Simulation summary

Calculations on a neutral Ag interstitial in Cs2ScAgF6 [Fm-3m] (40-atom cell, from the pure elements) with r²SCAN yield a formation energy of 4.45 eV.
With SevenNet-0 (machine-learned potential), we obtain for neutral Sb_{Fe} in skutterudite BaFe₄Sb₁₂ (34-atom simulation cell, with respect to the elemental phases) a formation energy of 1.32 eV.
With GGA-PBEsol, we obtain for neutral Pt_{Au} in PtAu₂ [I4/mmm] (in the platinum-rich limit, using a cell of 27 atoms) a formation energy of 0.16 eV.
With PET-MAD-S 1.6 (machine-learned potential), we obtain for neutral Va_{Al} (site 2 of 2) in Ba₂Al₃ [P1̄] (in the barium-rich limit, using a cell of 30 atoms) a formation energy of 0.37 eV.